{"formula": "tetragonal Ta4NbW5", "sg": "P4/mmm", "xc": "r2SCAN meta-GGA", "frequency of the lowest Γ-point optical mode (negative values denote imaginary frequencies) [cm^-1]": 38.62}
{"formula": "tetragonal Nb2AlSb3", "sg": "P-4m2", "xc": "MACE-MPA-0 (machine-learned potential)", "frequency of the lowest Γ-point optical mode (negative values denote imaginary frequencies) [cm^-1]": 94.31}
{"formula": "tetragonal Zn2SSe", "sg": "P-4m2", "xc": "DFT-LDA", "frequency of the lowest Γ-point optical mode (negative values denote imaginary frequencies) [cm^-1]": 62.97}
{"formula": "monoclinic Mg2Zn2SnSiO8", "sg": "C2/m", "xc": "rigid-ion Morse (force field)", "frequency of the lowest Γ-point optical mode (negative values denote imaginary frequencies) [cm^-1]": 53.79}
{"formula": "trigonal AcScTeO6", "sg": "P312", "xc": "DFT (PBEsol)", "frequency of the lowest Γ-point optical mode (negative values denote imaginary frequencies) [cm^-1]": 90.64, "average ε_∞": 3.955, "n_∞ (orientational average)": 1.989, "linear birefringence (e-ray index minus o-ray index)": -0.115}
{"formula": "Heusler MnCo2Si", "sg": "Fm-3m", "xc": "DFT-LDA", "frequency of the lowest Γ-point optical mode (negative values denote imaginary frequencies) [cm^-1]": 270.3}
{"formula": "rock-salt MgSe", "sg": "Fm-3m", "case": "+3.6% shear strain between [110] and [001]", "xc": "PET-OMAD-S (machine-learned potential)", "frequency of the lowest Γ-point optical mode (negative values denote imaginary frequencies) [cm^-1]": 187.7, "average lattice thermal conductivity at 300 K [W/(m·K)]": 9.685, "average κ_L at 300 K (isotopically pure) [W/(m·K)]": 9.935}
{"formula": "tetragonal TiNb5W2Al4", "sg": "I4mm", "case": "+1.2% shear, axes [110] and [001]", "xc": "MACE-MPA-0 (machine-learned potential)", "remark": "doubtful: the cells may differ in a second way, such as a distortion that only some of them made, so their differences needn't come from the stated change", "frequency of the lowest Γ-point optical mode (negative values denote imaginary frequencies) [cm^-1]": -38.68}